When TaPt₆Sb (P4/mmm) is calculated with DFT-PBEsol, the lowest ω_opt(Γ) (< 0 if imaginary) is 14.64 cm^-1.
We ran DFT-PBEsol on Ni₄AgGa (Cmmm) and found that its lowest ω_opt(Γ) (< 0 if imaginary) is 124.8 cm^-1.
When CoAg₃Al₃ (R3m) is calculated with EAM (force field), the lowest ω_opt(Γ) (< 0 if imaginary) is 35.24 cm^-1.
We ran PET-OMAD-S (machine-learned potential) on Na3VTe4 (I-43m) and found that its lowest ω_opt(Γ) (< 0 if imaginary) is 46.61 cm^-1.
When Nb₃BC₃ (Imm2) is calculated with PET-OMat-S (machine-learned potential), the lowest ω_opt(Γ) (< 0 if imaginary) is 92.86 cm^-1.
We ran MACE-MPA-0 (machine-learned potential) on ScCa₂TaO₆ (Fm3̄m) and found that its lowest ω_opt(Γ) (< 0 if imaginary) is -226.1 cm^-1.
When LaYCu2O4 (P-3m1) is calculated with DFT-PBEsol, the lowest ω_opt(Γ) (< 0 if imaginary) is 33.24 cm^-1.
When Mg5Ag6Pb (Immm) is calculated with DFT-PBEsol, the lowest ω_opt(Γ) (< 0 if imaginary) is 22.14 cm^-1.
When NbRuN (P4/nmm) is calculated with DFT-HSE06, the lowest ω_opt(Γ) (< 0 if imaginary) is 93.19 cm^-1.
When Ru₂Pt₂Ni₅ (C2/m) is calculated with MACE-MPA-0 (machine-learned potential), the lowest ω_opt(Γ) (< 0 if imaginary) is 81.13 cm^-1.
When Pb₂Si₃O₈ (C2/m) is calculated with MACE-MPA-0 (machine-learned potential), the lowest ω_opt(Γ) (< 0 if imaginary) is 78.17 cm^-1.
When ZnSn₂Se₃ (I4/mmm) is calculated with DFT-PBEsol, the lowest ω_opt(Γ) (< 0 if imaginary) is -97.11 cm^-1, the spectral reflectance at 589 nm is 57.92 %, the real part of the complex refractive index at 589 nm is 4.718, the extinction coefficient k at 589 nm is 3.486, the real part of the complex refractive index at 193 nm is 1.362 and the extinction coefficient k at 193 nm is 1.936.
We ran PET-OMAD-S (machine-learned potential) on Nb₅Cu₃ (P4/mmm) and found that its lowest ω_opt(Γ) (< 0 if imaginary) is 54.08 cm^-1.
When BePb₄SSe₄ (I4/m) is calculated with PET-MAD-S 1.6 (machine-learned potential), the lowest ω_opt(Γ) (< 0 if imaginary) is -283.4 cm^-1.
When C₁₁H₆ClO₃P (P1̄) (P = 3 GPa) is calculated with PET-MAD-S 1.6+D3(BJ) (machine-learned potential), the lowest ω_opt(Γ) (< 0 if imaginary) is 66.16 cm^-1.
When HfIrNiSi₂ (Cccm) is calculated with SevenNet-l3i5 (machine-learned potential), the lowest ω_opt(Γ) (< 0 if imaginary) is 21.80 cm^-1.
When SrCaO₄ (C2) is calculated with AM05, the lowest ω_opt(Γ) (< 0 if imaginary) is 130.9 cm^-1.
When Hg₂Cd₅S₄Se₃ (R3m) is calculated with Stillinger-Weber (force field), the lowest ω_opt(Γ) (< 0 if imaginary) is 28.73 cm^-1.
We ran DFT-PBEsol on InCuAl2O4 (P-6m2) (-2.25% uniaxial strain along [11-20]) and found that its lowest ω_opt(Γ) (< 0 if imaginary) is 57.52 cm^-1.
We ran PET-OMAD-S (machine-learned potential) on ScHfP2 (P4/mmm) and found that its lowest ω_opt(Γ) (< 0 if imaginary) is 118.2 cm^-1.
We ran MACE-MPA-0 (machine-learned potential) on FeCu₄S₅ (I4̄) and found that its lowest ω_opt(Γ) (< 0 if imaginary) is 79.22 cm^-1.
We ran PET-OMAD-S (machine-learned potential) on TaNb₆WC₄ (P3m1) and found that its lowest ω_opt(Γ) (< 0 if imaginary) is 29.89 cm^-1.
We ran SevenNet-l3i5 (machine-learned potential) on CsTlSnF₆ (P312) and found that its lowest ω_opt(Γ) (< 0 if imaginary) is -26.11 cm^-1.
We ran DFT-r2SCAN on HgGeSe (Pmn2₁) (remark: doubtful: it relaxed to a cell whose proportions differ from the given one's by over 8%) and found that its lowest ω_opt(Γ) (< 0 if imaginary) is 17.64 cm^-1.
We ran DFT-PBEsol on V₂CO (P6₃/mmc) and found that its lowest ω_opt(Γ) (< 0 if imaginary) is 80.17 cm^-1.
When TaMoSi₃C₅ (R3m) is calculated with SevenNet-l3i5 (machine-learned potential), the lowest ω_opt(Γ) (< 0 if imaginary) is 56.07 cm^-1.
We ran HSEsol on Au5PbGe (P4/mmm) and found that its lowest ω_opt(Γ) (< 0 if imaginary) is 24.85 cm^-1.
When HfPdNiAl (P6̄m2) is calculated with SevenNet-0 (machine-learned potential), the lowest ω_opt(Γ) (< 0 if imaginary) is 70.10 cm^-1.
We ran PET-OMat-S (machine-learned potential) on Y₂Mn₂Ga₂C (C2/m) and found that its lowest ω_opt(Γ) (< 0 if imaginary) is 115.5 cm^-1.
We ran PBE0 on SrGaSiH (P3m1) and found that its lowest ω_opt(Γ) (< 0 if imaginary) is 126.7 cm^-1.
When Mn₂Co₃PtNi₂ (Pmm2) is calculated with DFT-PBEsol, the lowest ω_opt(Γ) (< 0 if imaginary) is 133.3 cm^-1.
When Ta2Au2C (R-3m) is calculated with DFT-HSE06, the lowest ω_opt(Γ) (< 0 if imaginary) is 60.03 cm^-1.